DFT results

## amorphous phase of InGaZnO4 (270 K/ps quench), H atom (of a hydroxyl; nearest O at 0.991 and 1.74 Å; its O has Zn at 2.07 Å (which has 4 O), In at 2.17 Å (6 O), In at 2.29 Å (6 O)) at interstitial H (charge -1; as a hydroxyl; nearest metals In at 2.5 Å, In at 2.5 Å, In at 2.8 Å, Zn at 2.8 Å and In at 3.0 Å)
DFT (r2SCAN) results
remark: such values missed their lab check, which had only other elements; a learned potential made the glass; metals trap two of the electrons, and in HSE06 such forms are almost never as stable as charge +1
C_Q (e²qQ/h) of ²H: 0.213 MHz
EFG asymmetry parameter η: 0.04